Simulation summary

TiNb2Mo3 (space group Cmm2), (010) surface, 11.3 Å film
functional: HSE03
work function Φ: 4.6 eV

TaSn (space group P213), (001) surface, 13.5 Å film
functional: HSE06
work function Φ: 4.2 eV

HfSeTe, neutral selenium vacancy (site 2 of 3) in a sheet, periodic cell with 27 atoms
functional: r²SCAN+D3(BJ)
remark: doubtful
work function Φ: 4.5 eV

VMo3Ga2C2 (space group P3m1), (11-20) surface, 6.0 Å film
functional: LDA
work function Φ: 4.3 eV

Sr2Pd4P3 (space group I-4m2), (100) surface, 4.2 Å film
functional: r²SCAN
work function Φ: 3.8 eV

Sc3PdAl3Si2 (space group P-62m), (10-10) surface, 17.1 Å film
functional: GGA-PBEsol
work function Φ: 3.3 eV

TaW$_{5}$ (space group C2/m), (100) facet, t$_{film}$ = 19.0 Å
functional: LDA
work function Φ: 4.0 eV

La$_{3}$PtTe$_{2}$ (space group I4/mmm), (100) facet, t$_{film}$ = 4.5 Å
functional: r²SCAN
work function Φ: 2.6 eV

SnTiNb$_{2}$S$_{8}$, neutral niobium vacancy (site 1 of 2) in a sheet, periodic cell with 36 atoms
functional: GGA-PBEsol
remark: doubtful
work function Φ: 5.7 eV

Zr$_{4}$AgZn (space group P4/mmm), (110) facet, t$_{film}$ = 4.6 Å
functional: HSE06
work function Φ: 4.0 eV

Pd$_{5}$Cu$_{4}$ (space group I4/mmm), (101) facet, t$_{film}$ = 10.1 Å
functional: SOGGA
work function Φ: 4.9 eV

V3C2 (space group Cmcm), (010) surface, 18.6 Å film
functional: r²SCAN
work function Φ: 4.7 eV

RuB$_{2}$, film, in (100) orientation,, roughly 10 angstroms thick
functional: rVV10
work function Φ: 5.2 eV

Mg$_{3}$Y$_{2}$Au$_{4}$ (space group P-3m1), (10-10) facet, t$_{film}$ = 4.1 Å
functional: r²SCAN
work function Φ: 3.1 eV

V2WSi2 (space group P4/mbm), (100) surface, 19.3 Å film
functional: N12
work function Φ: 4.4 eV

RhCu$_{2}$In (space group I-4m2), (100) facet, t$_{film}$ = 5.8 Å
functional: r²SCAN+SOC
work function Φ: 4.5 eV

Pt3Ag7, (110) film, about 9 Å thick ({111} on the underlying cubic axes), with Hg for the outermost Ag
functional: LDA
work function Φ: 3.9 eV

CoSeBr (space group Pmmn), sheet, 2 layers
functional: r²SCAN
work function Φ: 6.0 eV

Ca2Rh2Sb (space group C2/c), (100) surface, 14.4 Å film
functional: r²SCAN
work function Φ: 3.3 eV

SrCuO2 (space group Cmcm), (100) surface, 3.6 Å film
functional: GGA-PBEsol
remark: doubtful
work function Φ: 1.5 eV

CaRh$_{2}$Ge$_{2}$ (space group P4/nmm), (100) facet, t$_{film}$ = 6.3 Å
functional: r²SCAN+SOC
work function Φ: 3.9 eV

YCu$_{4}$ (space group I4/mmm), (001) facet, t$_{film}$ = 6.7 Å
functional: BEEF-vdW
work function Φ: 3.7 eV

Au$_{3}$In$_{2}$Bi$_{2}$ (space group C2/m), (001) facet, t$_{film}$ = 17.2 Å
functional: GGA-PBEsol
work function Φ: 3.9 eV

VWRu, film, in (100) orientation,, roughly 8 angstroms thick
functional: r²SCAN
work function Φ: 3.9 eV

IrCo (space group I4$_{1}$/amd), (001) facet, t$_{film}$ = 3.7 Å
functional: HSE06
remark: doubtful
work function Φ: 4.9 eV

ordered Mg$_{0.5}$Zn$_{0.5}$Hf$_{0.5}$Zr$_{0.5}$ (space group P4mm), (110) facet, t$_{film}$ = 8.7 Å
functional: BLYP
work function Φ: 2.7 eV

YIrGe (space group Pnma), (010) facet, t$_{film}$ = 4.3 Å
functional: GGA-PBEsol
work function Φ: 3.3 eV

TiTa2Ge6 (space group C222), (001) surface, 13.5 Å film
functional: HSE06
work function Φ: 4.3 eV

ZnP$_{2}$ (space group Pna2$_{1}$), (010) facet, t$_{film}$ = 10.2 Å
functional: GGA-PBEsol
work function Φ: 4.8 eV

AuIn (space group P6$_{3}$/mmc), (10-10) facet, t$_{film}$ = 3.7 Å
functional: HISS+SOC
work function Φ: 4.2 eV

FrAgF5 (space group C2/m), (100) surface, 13.3 Å film
functional: HSE06
work function Φ: 9.0 eV

SrPd$_{2}$Sb$_{2}$, film, in (100) orientation,, about 14 Å thick, with platinum in place of the outermost palladium
functional: HSE06
work function Φ: 4.1 eV